Calculated properties

ordered Ga0.5Al0.5P0.75Sb0.25 in C2, neutral P-on-Al antisite defect (P_Al), 32-atom supercell
functional: sX-LDA
calculated width of the largest electronic gap close to EF: 0.321 eV
calculated HOMO-LUMO energy gap ΔEHL: 0.137 eV
M_tot per cell: 0.000 μ_B
highest spin magnetic moment among all atomic sites: 0.000 μ_B

Cd3HgZn2Se6 in Cm, neutral missing Zn atom (v_Zn) (site 2 of 2), 36-atom supercell
functional: PBEsol
calculated width of the largest electronic gap close to EF: 0.557 eV
calculated HOMO-LUMO energy gap ΔEHL: 0.000 eV